Within MACE-MPA-0 (machine-learned potential), hexagonal NbRu [P63/mmc, no. 194] is found to have a formation energy of 0.16 eV per atom.

NbWS3Se [P3m1] was studied in GFN1-xTB (tight binding) (remark: without LO-TO splitting), where its highest zone-center phonon equals 433 cm⁻¹.